Calculated properties

1. Ta-Fe compound Ta₄Fe₃ (P6/mmm), (0001)-oriented surface: r2SCAN surface energy γ 2.97 J m⁻²
2. calcium iridium silicide CaIr₂Si₂ (Pnma), (100)-oriented surface: r2SCAN surface energy γ 1.41 J m⁻²
3. TiSi₂O₆ (C2/c), (100)-oriented surface: r2SCAN (remark: perhaps lowered by a distortion) surface energy γ 1.39 J m⁻²
4. SbC₂N₂F₅ (Cmcm), (131)-oriented surface: r2SCAN+rVV10 surface energy γ 0.14 J m⁻²
5. Ni2Zr25Br48 (R3m), (01-12) surface: r2SCAN+rVV10 (remark: may be polar) surface energy γ 0.45 J m⁻²
6. tantalum carbide Ta₃C₂ (R3m), (101̄1)-oriented surface: r2SCAN surface energy γ 2.79 J m⁻²
7. titanium niobium gallium germanide Ti₃NbGaGe₇ (Imm2), (114)-oriented surface: r2SCAN surface energy γ 1.24 J m⁻²
8. EuRhAsF (P4/nmm), (001)-oriented surface, same facet, different termination: r2SCAN surface energy γ 1.16 J m⁻²
9. Re-Zn-Al compound Re₂ZnAl (P4mm), (001)-oriented surface: r2SCAN surface energy γ 1.37 J m⁻²
10. Tc₃CO (P3̄m1), (0001)-oriented surface: PBEsol surface energy γ 0.01 J m⁻²
11. CuSc₃SiS₇ (P6₃), (202̄1)-oriented surface: r2SCAN (remark: may be polar) surface energy γ 0.66 J m⁻²
12. Mg₁₀Sb₂Te₇ (I4̄m2), (100)-oriented surface: r2SCAN+rVV10 surface energy γ 0.55 J m⁻²
13. Ba₂SrAgAsTe₂ (P6₃/mmc), (101̄2)-oriented surface: r2SCAN+rVV10 surface energy γ 0.76 J m⁻²
14. barium copper thorium sulfide Ba₂Cu₂ThS₅ (C2/m), (100)-oriented surface: r2SCAN surface energy γ 0.53 J m⁻²
15. IrSiP (Pmn2₁), (001)-oriented surface: r2SCAN (remark: may be polar) surface energy γ 1.94 J m⁻²
16. niobium iron silicide NbFeSi₂ (Pbam), (021)-oriented surface: r2SCAN surface energy γ 2.01 J m⁻²
17. Rh2InAl (Fm-3m), (221) surface: r2SCAN+rVV10 surface energy γ 2.03 J m⁻²
18. MgCd2ZnO4 (Imma), (001) surface: r2SCAN surface energy γ 0.79 J m⁻²
19. cesium molybdenum arsenide CsMo₃As₃ (P6₃/m), (112̄0)-oriented surface: r2SCAN (remark: perhaps lowered by a distortion) surface energy γ 0.02 J m⁻²
20. double perovskite Ba₂NiMoO₆ (Fm3̄m), (210)-oriented surface: r2SCAN+U surface energy γ 1.14 J m⁻²
21. Hf5NbC6 (P-3m1), (10-14) surface: r2SCAN surface energy γ 1.76 J m⁻²
22. Sr3NiCu2 (C2/m), (100) surface, no spin: r2SCAN surface energy γ 0.33 J m⁻²
23. titanium molybdenum nitride Ti₂Mo₂N₅ (C2/m), (103)-oriented surface: r2SCAN surface energy γ 1.39 J m⁻²
24. ordered Mg₀.₅Zn₀.₅SiP₂ (I4̄), (211)-oriented surface: r2SCAN surface energy γ 1.01 J m⁻²